First-principles data

HSE06 (partly with r2SCAN force constants) + T-matrix and Boltzmann transport predicts that vanadium replacing Ga in β-gallia (#12) (octahedrally coordinated Ga site, charge state +2, 1×10²⁰ defects per cm³, excluding scattering by free carriers, lattice constants a > c > b) (remark: the same calculation in r2SCAN missed its lab check on dopants that give free carriers; the defect's scattering is probably a little low; the change in the bonds probably reaches beyond the atoms calculated) has a lattice thermal conductivity κ_lat in the [100] direction at room temperature of 10.0 W m-1 K-1, a lattice thermal conductivity along the b axis at room temperature of 15.3 W m-1 K-1 and a κph (⊥ ab, T = 300 K) of 13.3 W m-1 K-1.

optB86b-vdW on r2SCAN geometries predicts that Ag migration by the vacancy mechanism in TiSi2 (Cmcm) (on Si's site, paired with a vacancy of Si, axes a < c < b) (remark: not checked against measurements) has a vacancy–solute binding energy, positive for attraction of -0.16 eV.

HSE06-D3(BJ)//r2SCAN+rVV10 predicts that the etch step (*NH)2(*O)Si(OH) + H2O(g) → (*NH)2Si(OH)2 + *OH (H2O breaking the Si-O back bond) on a-Si2N2O (1.7 NH2 nm⁻², 3.4 OH nm⁻², 3.4 NH nm⁻²) (site: Si, initial bonds: O 1.62 Å, O 1.66 Å, N 1.70 Å, N 1.73 Å, bond broken: 1.66 Å, cell area: 1.18 nm²) (remark: not checked against measurements; one patch of a glass that a learned potential made; one site of one small amorphous model; the surface is metastable, as it has a lower form) has an E_ads = E(surface + reactant) − E(surface) − E(reactant) of -0.71 eV.

r2SCAN ΔSCF on r2SCAN+rVV10 geometries predicts that an N atom (bonded to 2 C and Hf, and to Si of the surface) of intact adsorbed Hf(NEtMe)4 on α-cristobalite SiO2(101) at a surface fluorine coverage of 4.9 nm⁻² (at a coverage of 0.61/nm²) (remark: not checked against measurements) has a N 1s core-level shift relative to N bonded to 2 C and one Hf in gas-phase Hf(NEtMe)4 of 2.22 eV, a ΔBE_initial-state(N 1s) vs. N bonded to 2 C and Hf in Hf(NEtMe)4(g) of 2.66 eV and a final-state component of ΔBE(N 1s) vs. N bound to 2 C and Hf in Hf(NEtMe)4(g) of -0.44 eV.

ωB97M-V/C-PCM//B3LYP-D4 predicts that the aqueous cleavage of the Si-Si bond of Si(OH)3-SiH2BH3⁻ (a cluster model of boron-doped silicon) by water (microsolvated by 3 additional waters, in pure water, associative channel) (remark: this method missed its lab check) has a Gibbs free energy of the reactant complex relative to the separated reactants at 25 °C of 8.6 kJ/mol, a relative Gibbs free energy of TS1 (Si-O bond forming and 2 H transfers, 25 °C, separated reactants set to zero) of 119.6 kJ/mol, a Gibbs free energy change for forming the intermediate adduct from the separated reactants at 25 °C of 114.3 kJ/mol, a G_TS2 − ΣG(isolated reactants) at 25 °C (cleavage of the Si–Si bond and transfer of H) of 165.8 kJ/mol and a Gibbs energy ΔG of the post-reactive complex relative to the reactants at infinite separation (25 °C) of -105.5 kJ/mol.

RPBE//rev-vdW-DF2 predicts that Al(CH3)2Cl* + ZrF4* → Al(CH3)2ClF* + ZrF3* on the Al-terminated (110) surface of D0₂₃ ZrAl3 (remark: this method puts whole depositions too far uphill) has an energy change of the surface reaction, each species adsorbed on its own of 0.18 eV.

RPBE//rev-vdW-DF2 predicts that the reaction SiF3* → SiF2* + F* on Ir(100) has an activation energy from the adsorbed reactant of 1.36 eV.

r2SCAN ΔSCF on r2SCAN+rVV10 geometries gives a surface N atom (bonded to 3 Ga, and to Si of the adsorbate; 0.1 Å above the adsorbate-free surface's top heavy atom) beside reacted SiH2I2 (split into H2ISi (on Ga and N) and I (on Ga)) on clean GaN(10-10) surface (at a coverage of 1.01/nm²) (remark: its lab check passed, but had no case like this; other products may be lower) a N 1s core-level binding energy (CLBE, from the surface's pre-adsorption vacuum level, aligned to one measured peak) of 402.61 eV, a nitrogen 1s core-electron binding energy shift (ΔCEBE) from the same level in the substrate of 0.82 eV, a N 1s CLS in the initial-state approximation, relative to the substrate peak of 0.58 eV and a N 1s final-state shift vs. the substrate line of 0.24 eV.

TASK gives gallium vacancy near the heterointerface of pseudomorphic In0.5Ga0.5As grown on InP(001) (in In0.5Ga0.5As, 5.2 Å from interface 1, bonded to 4 As atoms) (remark: one site in one model; one charge is only metastable; the defect moves or rebonds away from this site; the same calculation in HSE06 missed its lab check) a +3/+2 trap level above the In0.5Ga0.5As valence band edge of -0.06 eV.

r2SCAN ΔSCF on r2SCAN+rVV10 geometries predicts that a Se atom (bonded to 2 H, and to 2 Mo of the surface) of intact adsorbed H2Se on bare Mo(110) (coverage 0.89 per nm²) (remark: its lab check passed, but had no case like this; its calibration, in a metal, may not carry over; at best metastable, as a reacted form is lower) has a BE(Se 3d5/2) relative to the Fermi edge with single-line experimental calibration of 56.24 eV.

TASK on r2SCAN geometries predicts that Ge (Fd-3m) with Be on 3.12% of the Ge sites (1.4×10²¹ cm⁻³) (periodic array of neutral dopants, at the undoped r2SCAN lattice, no spin-orbit coupling, conduction band edge taken at L) (remark: not checked against measurements) has a ratio of free-hole concentration to dopant concentration of 2.

G0W0@ωB97X-D3(BJ)//ωB97X-D3(BJ) gives gaseous (SiMeCl2)2 (name: 1,1,2,2-tetrachloro-1,2-dimethyldisilane) (remark: not checked against measurements) a binding energy of occupied level 12 counted down from the HOMO, degenerate levels counted once of 23.2 eV, a binding energy of occupied level 13 counted down from the HOMO, degenerate levels counted once of 25.1 eV and a binding energy of occupied level 14 counted down from the HOMO, degenerate levels counted once of 25.8 eV.